With DFT-r2SCAN, we obtain for Cd5S4Se in R3m a formation energy per atom of -0.81 eV/atom.
Calculations on hexagonal HfSSe in P63mc with optB88-vdW yield an average volume per atom of 24.3 Å3/atom.
Calculations on tetragonal MnRh2Al3 in P4/mmm with HISS yield a theoretical VBM–CBM gap of 0.00 eV.
Calculations on cubic Ca4Po3Te in Pm-3m with PET-MAD-S 1.6 (machine-learned potential) yield an incompressibility of 39 GPa.
Calculations on SrAgIn2Ge in I4mm with optB88-vdW yield a theoretical VBM–CBM gap of 0.00 eV.
With DFT-r2SCAN, we obtain for tetragonal SrMgAg in P4/nmm (constrained to the SrMgZn lattice) an average DOS within approximately ±0.2 eV of the Fermi level of 0.620 states/eV per atom, a polarization-averaged intraband plasma energy of 5.058 eV, an in-plane Drude plasma frequency of 5.693 eV, an intraband plasma frequency ω_p (E ∥ c) of 3.453 eV, an orientationally averaged ρλ figure of merit of 13.73 10⁻¹⁶ Ω m² and a ρλ perpendicular to the c-axis of 11.15 10⁻¹⁶ Ω m².
With DFT-r2SCAN, we obtain for rhombohedral CoPtNiSi3 in R3m a unit-cell parameter a of 3.719 Å, a c of 20.25 Å, a mass density of 8.155 g/cc and an average nearest-neighbor distance ⟨d_NN⟩ of 2.304 Å.
Calculations on tetragonal Co2RhAl in P4/mmm with HISS yield a net magnetization of 1.00 Bohr magnetons per atom.
Calculations on tetragonal Ti4AgAl3 in I4/mmm with DFT-r2SCAN yield a 300 K lattice-scattering resistivity in the basal plane of 22.42 μΩ·cm, a ρ_ph(300 K) along c of 104.4 μΩ·cm, a λ_ep of 0.476 and an electron mean free path (EMFP) at 300 K of 4.882 nm.
Calculations on orthorhombic Ta6Ag3Au in Amm2 with PET-OMat-S (machine-learned potential) yield a formation energy per atom of 0.08 eV/atom.
Calculations on orthorhombic BaSiN2 in Cmce with MS-PBEl yield a formation energy per atom of -1.13 eV/atom.
With HSE12s, we obtain for tetragonal NiSn2 in I4/mcm an average volume per atom of 18.6 Å3/atom.
Calculations on rhombohedral LaNiZnGe in R3m with DFT-PBEsol yield a formation energy per atom of -0.49 eV/atom.
Calculations on tetragonal TiCd2Sn in P4/mmm (constrained to the TiAu2Sn lattice) with DFT-PBEsol yield a ρλ perpendicular to the c-axis of 15.88 10⁻¹⁶ Ω m² and a ρ × λ parallel to the c axis of 18.31 10⁻¹⁶ Ω m².
With DFT (LDA), we obtain for monoclinic Cu3AlGa2S6 in C2/m an average volume per atom of 18.3 Å3/atom.
With DFT-PBEsol, we obtain for Ti5Cu in Cmmm a lowest q = 0 optical phonon frequency ν_opt (minus sign if imaginary) of 119.9 cm-1.
With rVV10, we obtain for monoclinic W2SnS3Se3 in Cm a lowest q = 0 optical phonon frequency ν_opt (minus sign if imaginary) of 41.00 cm-1.
With rVV10, we obtain for Ge3SeS5 in P3m1 a formation energy per atom of -0.25 eV/atom.
Calculations on tetragonal In2SbS in P4/mmm with DFT-r2SCAN yield an average DOS within approximately ±0.2 eV of the Fermi level of 0.306 states/eV per atom.
With HSEsol, we obtain for cubic Cs2NaZnF6 in Fm-3m (at 8 gigapascals) a theoretical VBM–CBM gap of 0.00 eV.
With SevenNet-0 (machine-learned potential), we obtain for rhombohedral ordered EuSe0.25Te0.75 in R-3m an average volume per atom of 34.1 Å3/atom.
With DFT-r2SCAN, we obtain for tetragonal BaMgZrSe4 in P4/nbm an average volume per atom of 32.6 Å3/atom.
With DFT-HSE06, we obtain for B3GaSb4 in P3m1 a theoretical VBM–CBM gap of 0.00 eV.
With rigid-ion Morse (force field), we obtain for rhombohedral CaZnO2 in R-3m (remark: doubtful: it relaxed to a cell whose proportions differ from the given one's by over 8%) an elastic stiffness constant C11 of 83.57 GPa, an elastic stiffness constant C12 of 30.37 GPa, an elastic stiffness constant C13 of 46.69 GPa, an elastic stiffness constant C33 of 297.6 GPa and an elastic stiffness constant C44 of -54.15 GPa.